Calculated properties

With r2SCAN + T-matrix and Boltzmann transport, we obtain for a W dopant on a Hf site (WHf) in m-hafnium oxide (charge +2, no free-carrier scattering, 1e20 defects/cm³, averaged over directions) (remark: this method missed its lab check on dopants that give free carriers; the defect's scattering is probably a little low; the change in the bonds probably reaches beyond the atoms calculated; the host's anharmonic force constants fit less well than usual) a phonon thermal conductivity k_ph at 300 K for a Casimir length of 20 nm of 5.03 W/m·K, a phonon thermal conductivity k_ph at 300 K for a Casimir length of 100 nm of 7.75 W/m·K and a phonon thermal conductivity k_ph at 300 K for a Casimir length of 1000 nm of 10.7 W/m·K.
With r2SCAN+rVV10, we obtain for an antiparallel bilayer of GaSe-type AlS on H-MoTe2 with its upper layer shifted 1/6 of the cell's long diagonal from AbA AccA stacking (sites lettered from the bottom, anions in capitals, strained to a common lattice, AbA BaaB is at 1/3) (remark: not checked against measurements) an energy relative to AbA BaaB stacking of 40.41 meV per unit cell, a perpendicular distance between facing atomic planes of neighbouring layers of 3.784 Å and a Δφ (electrostatic potential in vacuum, above minus below) of 48.8 mV.
With DFT (PBEsol), we obtain for Hf0.5Zr0.5O2 in the tetragonal P42/nmc structure with Ba replacing 6.25% of the cations, charge-balanced by vacancies on 3.12% of the O sites (stress-free, one quasi-random Hf15Zr15Ba2O62 cell) (remark: the same calculation in r2SCAN+rVV10 missed its lab check; the tetragonal cell is distorted, and is tetragonal only on average) a total energy relative to the ferroelectric orthorhombic phase (Pca21) of -8.4 meV per formula unit.
Calculations on an O atom (bonded to H and C, and to 2 Mo of the surface) of intact adsorbed hexafluoroacetylacetone (enol) on (110) surface of molybdenum with a 2×1 superstructure of oxygen in threefold hollows at half-monolayer coverage (coverage 0.89 per nm²) with r2SCAN+rVV10 (remark: at best metastable, as a reacted form is lower) yield a length of the O–H bond of 0.98 Å, a length of the O–C bond of 1.46 Å, a shortest O–Mo bond length to the surface of 2.21 Å, a maximum O–Mo bond distance to the substrate of 2.34 Å and a z coordinate relative to the highest non-hydrogen atom of the slab without adsorbate of 0.7 Å.
Calculations on the reaction Ta(NMe2)5 → Ta(NMe2)4* + NMe2* (dissociative adsorption) on unpassivated Ru(0001) surface (1.01 nm² cell) with rev-vdW-DF2//r2SCAN+rVV10 (remark: r2SCAN+rVV10 missed its lab check on barriers; crowded by its periodic images) yield an activation barrier from the adsorbed state of 0.37 eV, a saddle-point energy relative to the separated reactants of -1.27 eV and an overall energy barrier (largest rise from any state to a later one) of 0.37 eV.
With HSE06 on r2SCAN geometries, we obtain for an H atom (neighbours In at 1.92 Å (which has 5 O), In at 2.01 Å (5 O); nearest O at 2.63 and 2.76 Å) at an O vacancy holding two H (charge +2; as one H on metal and a hydroxyl; the missing O was bonded to 2 In and 2 Zn; nearest metals In at 2.2 Å, In at 2.6 Å, Zn at 2.7 Å, Zn at 3.0 Å and In at 3.8 Å) in amorphous indium gallium zinc oxide with an atomic ratio of In:Ga:Zn = 2:1:2 (remark: such values missed their lab check, which had only other elements; a learned potential made the glass; the structure isn't a minimum in HSE06; the sign means little, as η is near 1) a ²H quadrupole coupling constant C_Q of 0.031 MHz and a quadrupolar asymmetry of 0.97.
With r2SCAN-D4//PBE0-D3(BJ), we obtain for the gas-phase reaction P(OtBu)3 → P(OH)(OtBu)2 + Me2C=CH2 (remark: not checked against measurements) a Δ‡H at 298 K (one step) of 184.8 kJ/mol.
Calculations on the reaction [C2H3O2]* + Hf(NEtMe)4 → NEtMe* + [C2H3O2]Hf(NEtMe)3 (Hf(NEtMe)4 = tetrakis(ethylmethylamido)hafnium) at a full inhibitor layer of acetic acid (bound by AcOH + OH* → C2H3O2* + H2O; 3.4 per nm²), less one molecule per cell, on amorphous SiO2 with 4.1 OH per nm² (1.45 nm² cell, gas at 10 Pa) with transition-state theory on HSE06-D3(BJ)//r2SCAN+rVV10 (remark: not checked against measurements; from a constrained structure, not a true saddle; one patch of a glass that a learned potential made; the slab has a lower form; with estimated vibrations) yield a log10 of the forward rate constant from the adsorbed state (s⁻¹) at 250 °C of 5.9.
With HSE06 on r2SCAN geometries, we obtain for Al migration by the vacancy mechanism in Ti2AlN (space group P63/mmc) (self-diffusion) (remark: not checked against measurements; a hybrid on so coarse a k-mesh is unreliable in a metal; activation energies built on it missed their lab check) an in-plane migration barrier, (001) plane of 0.73 eV.
Calculations on a Pb dopant on a C site (PbC) in 3C-silicon carbide (space group F-43m, #216) (neutral, 1e20 defects/cm³) with HSE06 (partly with r2SCAN force constants) + T-matrix and Boltzmann transport (remark: the same calculation in r2SCAN missed its lab check) yield a mode-averaged phonon-defect scattering rate at 2 THz with only the interatomic force constants (IFCs) perturbed of 0.11 ns⁻¹, a mode-averaged phonon-defect scattering rate at 3 THz with only the interatomic force constants (IFCs) perturbed of 0.64 ns⁻¹, a mode-averaged phonon-defect scattering rate at 4 THz with only the interatomic force constants (IFCs) perturbed of 2.6 ns⁻¹, a mode-averaged phonon-defect scattering rate at 6 THz with only the interatomic force constants (IFCs) perturbed of 29 ns⁻¹, a mode-averaged phonon-defect scattering rate at 8 THz with only the interatomic force constants (IFCs) perturbed of 200 ns⁻¹ and a mode-averaged phonon-defect scattering rate at 12 THz with only the interatomic force constants (IFCs) perturbed of 110 ns⁻¹.
With rev-vdW-DF2//r2SCAN+rVV10, we obtain for the removal of one surface atom as AsF3(g) on initially bare GaAs(110), after adsorbing 4.4 HF per nm² (1.35 nm² cell) (remark: not checked against measurements; an upper bound) an energy required for removal at the least strongly held site found, any ligands being taken from the surface of 3.83 eV.
Calculations on vacancy-compensated Sm-doped Hf0.5Zr0.5O2 (monoclinic, P21/c) with 6.25% Sm on cation sites and 1.56% vacancies on O sites (stress-free, one quasi-random Hf15Zr15Sm2O63 cell) with r2SCAN+rVV10 yield a mass per unit volume of 7.863 g/cc and an effective frequency of the polar phonons of 341 cm-1.
Calculations on a substitutional fluorine impurity (F_O) in amorphous In-Ga-Zn-O of composition In:Ga:Zn = 2:3:1 (mean over sites) with HSE06 hybrid DFT (remark: a learned potential made the glass; not checked against measurements; some of its traps are shallow in r2SCAN, and may ionise in a larger cell) yield a (-1/+1) thermodynamic transition level below the conduction band edge of -0.64 eV.
With r2SCAN-D4//ωB97X-D3(BJ), we obtain for gaseous CHF=CF (name: 1,2-difluorovinyl radical) (remark: this method's mean absolute error is over its lab check's limit) an adiabatic electron affinity EA_ad of 1.79 eV.
Calculations on an In atom (bonded to 6 O; 3.40 Å from the defect) at interstitial H (charge -1; as H on metal; nearest metals In at 1.7 Å, Ga at 2.6 Å, Zn at 2.7 Å, Ga at 2.8 Å and Zn at 3.1 Å) in amorphous indium gallium zinc oxide with an atomic ratio of In:Ga:Zn = 2:1:3 with r2SCAN meta-GGA (remark: not checked against measurements; a learned potential made the glass; usually not the lowest form at this charge; includes a lasting rearrangement of the glass; without the cell's charged background, about 0.2 eV higher per unit of positive charge; with the core hole its sign may differ) yield a ΔE_B(In 1s, initial state) with respect to the pristine-film In average of 0.40 eV and a ΔE_B(In 1s, initial state) with respect to the same site in the defect-free cell of 0.20 eV.
With ωB97M-V//ωB97X-D3(BJ), we obtain for the gas-phase dissociation LiBr → Li + Br (remark: not checked against measurements) a 0 K bond dissociation energy of 4.18 eV.
Calculations on Bi adatom defect on a suspended 1T-SnSe2 monolayer with rev-vdW-DF2 (remark: depends on the cell's size; not checked against measurements) yield a binding energy of the free neutral atom to the sheet (positive if bound) of 2.50 eV.
Calculations on polar orthorhombic (Pca21) Hf0.5Zr0.5O2 with V on 12.5% of the cation sites and N on 6.25% of the anion sites (stress-free, one quasi-random Hf14Zr14V4O60N4 cell, single domain, axis 1 the long one and 3 along the polarization as counted from fluorite) with DFT (PBEsol) (remark: not checked against measurements; uncertain, as one strain is very soft) yield a d33 of -2.6 pm/V, a d31 of -11.7 pm/V, a d32 of -2.3 pm/V, a d15 of -14.4 pm/V and a d24 of 7.8 pm/V.
Calculations on the reaction CH3CO* → CH2CO* + H* on Co(0001) with rev-vdW-DF2 yield a length of the breaking C-H bond in the transition state of 1.55 Å, a rigid-slab imaginary frequency at the first-order saddle point, given as a positive number of 922 cm-1, a total net Bader charge of the adsorbed species in the TS geometry of -0.70 e and an E_ZPE(TS) − E_ZPE(IS) of -0.15 eV.
With transition-state theory on optB88-vdW//r2SCAN+rVV10, we obtain for tetrakis(dimethylamido)hafnium adsorbed on a full inhibitor layer of ethanol (bound by EtOH → C2H5O* + ½ H2; 6.7 per nm²), less one molecule per cell, on bare TiN(100) surface (1.78 nm² cell) (remark: not checked against measurements; with estimated vibrations) a log10 of the first-order rate constant for molecular desorption in s⁻¹ at 150 °C of 9.7, a log10 of the first-order rate constant for molecular desorption in s⁻¹ at 250 °C of 11.5 and a log10 of the first-order rate constant for molecular desorption in s⁻¹ at 350 °C of 12.7.
Calculations on the N-C pair (N_i–C_i) in c-silicon (charge 0, spin 1/2, about Cs symmetry, nucleus: Si with 4 Si at 2.33 to 2.36 Å, 5.14 Å from the atom with the most spin, mean of 2 alike) with r2SCAN on HSE06 geometries (remark: the isotropic part lacks core polarization) yield a ²⁹Si Fermi contact term of -16.1 MHz and an anisotropic part b of the silicon-29 hyperfine interaction (where A∥ = a + 2b) of -1.89 MHz.
With transition-state theory on optB88-vdW//r2SCAN+rVV10, we obtain for H2O adsorbed on a full inhibitor layer of acetylacetone (enol) (bound by Hacac → C5H7O2* + ½ H2; 2.7 per nm²) on clean (111) facet of Cu (1.48 nm² cell, gas at 10 Pa) (remark: r2SCAN+rVV10 missed its lab check on layers' densities and losses; includes a rearrangement of the surface) a log10 of the equilibrium site occupancy (fraction of sites) by the intact molecule at 250 °C, neglecting reactions of -6.2.
Calculations on Ta(NH)I5* dissociation into TaI5* + NH* on the nitrogen-terminated (10-11) surface of ε-TaN with RPBE//rev-vdW-DF2 (remark: a pose with a barely broken bond is lower; the path may rise further; the barrier may be far too high, as the path may not begin at the reactant's lowest pose; only an estimate, as no saddle converged; a reactant or product has no intact minimum) yield an activation barrier relative to the adsorbed reactant of 0.02 eV.
With r2SCAN meta-GGA, we obtain for antipolar Pbca-ZrO2 with 18.8% of the host cations replaced by titanium (stress-free, one quasi-random Zr26Ti6O64 cell) (remark: not checked against measurements) a min(a_pc, b_pc, c_pc) of 4.981 Å, a middle pseudocubic lattice parameter of 5.049 Å and a pseudocubic long-axis length of 5.215 Å.